## Al5PtNi2 [#44]
LDA results
N(E) within ~0.2 eV of EF: 0.284 states/eV per atom

## ZnSnPb3Te5 [#160]
LDA results
enthalpy of formation: -0.3 eV/atom

## Sn5S2SeTe2 [I4mm]
evGW0@r²SCAN results
reflectance at 589 nm: 56.69 %
589 nm refractive index: 4.129
imaginary part of the refractive index at 589 nm: 3.439
193 nm refractive index: 1.142
imaginary part of the refractive index at 193 nm: 1.972

## K4Sn4As2BiSb [#107]
HSE results
enthalpy of formation: -0.2 eV/atom

## La12Sn3Al [P4/mmm]
HSE results
single-crystal elastic constant C33: 67.21 GPa
single-crystal elastic constant C44: 30.09 GPa
Voigt-Reuss-Hill Poisson ratio ν_VRH: 0.258
speed of sound (longitudinal, polycrystalline): 3.369 km s⁻¹
polycrystalline transverse sound velocity: 1.925 km s⁻¹
ΘD (elastic): 200.4 K

## AlB4N3P2 [Fmm2]
r²SCAN results
calculated bandgap energy: 1.1 eV

## Al2CoNi2MnTi2 [#115]
PET-OMat-S (machine-learned potential) results
bulk elastic modulus: 172 GPa

## Al3Ga3ScN7 [#8], -4.5% uniaxial deformation along [010]
MACE-MPA-0 (machine-learned potential) results
E_strain: 19.44 meV/atom
uniaxial stress (tension positive): -12.36 GPa

## ordered Cu4Sn0.5Ge0.5 [#89], +1% [110] uniaxial strain, lateral dimensions fixed
HSE results
calculated bandgap energy: 0.0 eV

## Fe2Ti2Zr2As3 [#44]
r²SCAN+rVV10 results
calculated bandgap energy: 0.0 eV

## WTa4 [#87]
EAM (force field) results
volume: 18 Å^3/atom

## Mo2Ta3V2C7 [#160]
r²SCAN results
theoretical density: 10.56 g/cm^3
average nearest-neighbor distance ⟨dNN⟩: 2.162 Å
a-axis lattice constant: 3.087 Å
cell length c: 52.64 Å
average nearest-neighbor distance at the 6-coordinate Mo site: 2.188 Å

## Ni2Mn2PtFe2 [#12]
MACE-MPA-0 (machine-learned potential) results
remark: without LO-TO splitting
highest Γ-point phonon frequency: 230 cm^-1

## TiCuO3 [#2]
HSE results
calculated lowest direct bandgap: 3.584 eV
highest spin moment of any atom: 0.731 μ_B

## RbPbBi [P63mc]
GGA-PBEsol results
bulk elastic modulus: 19 GPa

## ilmenite-type TiZnO3 [#148], R-3 atomic arrangement with 25% mixed pairs
HSE06+BSE results
electron–hole binding energy of the lowest direct excitonic state: 0.514 eV
energy of the lowest optically active exciton: 4.369 eV
589 nm refractive index with excitonic contributions included: 2.293

## TaTi3Li2O8 [#212]
r²SCAN results
theoretical density: 5.091 g/cm^3
average nearest-neighbor distance ⟨dNN⟩: 2.001 Å
a-axis lattice constant: 8.474 Å
average nearest-neighbor distance at the 6-coordinate Ta site: 2.023 Å

## C26H12Se8 [#2], with the lattice vectors of C26H12S8
r²SCAN+D3(BJ) results
electron effective mass: 2.44 m_0

## Pt3IrMo12 [#202]
rMS-RPBEl results
N(E) within ~0.4 eV of EF: 1.025 states/eV per atom

## γ-GaSe, +1% uniaxial deformation along [11-20]
HSE06+D3 results
electron effective mass: 0.15 m_0
experiment: unstrained GaSe (phase not stated): electron mass 1.6 m_e (along c, indirect-gap conduction band minimum)

## Au3AgPd4V4 [#5], (001) biaxial strain, ε∥ = +1%, ε⊥ = 0
MACE-MPA-0 (machine-learned potential) results
E_strain: 2.765 meV/atom
half-trace of the in-plane stress tensor (compression negative): 2.765 GPa

## MgAs2 [#64]
r²SCAN results
calculated lowest direct bandgap: 0.248 eV

## Mo13Nb2Ta [#123]
GGA-PBEsol results
remark: doubtful
N(E) within ~0.4 eV of EF: 0.486 states/eV per atom

## ordered Hf0.25Zr0.75O2 [#121], +0.75% biaxial strain parallel to (100)
GGA-PBEsol results
volume: 11 Å^3/atom